r²SCAN on HSE06 geometries predicts that the V_Al-Hf_Al complex in 2H-AlN (charge +1, spin 3/2, about Cs symmetry, nucleus: Al with 4 N at 1.87 to 1.89 Å, 1.89 Å from the atom with the most spin, mean of 2 alike) (remark: the ground state is unsure) has a ²⁷Al C_Q of 3.78 MHz and an atomic spin population (Voronoi partitioning) of 0.001 electrons. DD-PBE0 on HSE06 geometries gives the V_O-V_O complex in θ-Al2O3 (charge +1, spin 1/2, on the O site with 3 Al at a mean 1.83 Å and the O site with 3 Al at a mean 1.79 Å, about C1 symmetry, nucleus: Al with 5 O at 1.84 to 1.96 Å, 3.48 Å from the atom with the most spin) (remark: this charge is never the stable one) a ²⁷Al C_Q of 8.64 MHz and an atomic spin population (Voronoi partitioning) of 0.139 electrons.